MnP-type PdGe [Pnma] | r2SCAN | energy of formation -0.42 eV/atom
Fe₂As (diiron arsenide) [P4/nmm] | r2SCAN+rVV10 (remark: in its own antiferromagnetic order) | net moment 0.00 μB/atom
NaCl-type strontium oxide | PBE0 | calculated least direct gap 5.63 eV; vs measured: smallest direct gap = 5.79 eV (NaCl type, single crystal, 2 K, direct gap at X point)
anatase (titanium dioxide) | PBEsol | energy of formation -3.13 eV/atom; vs measured: formation enthalpy = -938.92 kJ/mol, or -3.2438 eV/atom (anatase, 298 K)